Simulation summary

A surface Zn atom (bonded to 4 O; 1.8 Å below the surface's top heavy atom; one of 2 alike) of amorphous InGaZnO4 with 6.9 OH groups/nm² was studied in HSE06 ΔSCF on r²SCAN+rVV10 geometries (remark: its lab check passed, but had no case like this; one small patch, and a learned potential made the glass; the surface is metastable, as it has a lower form), where its binding energy offset of the zinc 2p3/2 photoemission peak from the substrate's own peak equals 0.41 eV.
A Zn atom (in C2H5O3Zn; bonded to O, and to 2 O of the surface) of the adsorbed product of the step O-ZnEt* + O3 → O-Zn(OOOEt)* (earlier: ZnEt2 binds at O-H and loses Et as C2H6) on hydroxyl-covered wurtzite-type ZnO(0001) bearing 5.6 bridge-bonded OH groups per square nanometer (surface concentration Γ = 0.92 nm⁻²) was studied in r²SCAN ΔSCF on r²SCAN+rVV10 geometries (remark: not checked against measurements; the slab has an unscreened polarization field; the product may have lower forms), where its core-level Zn 2p3/2 binding-energy shift (relative to Zn bonded to 2 C in gaseous ZnEt2) equals -3.46 eV, its initial-state part of the Zn 2p3/2 shift (relative to Zn bonded to 2 C in gaseous ZnEt2) equals -2.55 eV and its final-state (screening) part of the Zn 2p3/2 shift (relative to Zn bonded to 2 C in gaseous ZnEt2) equals -0.91 eV.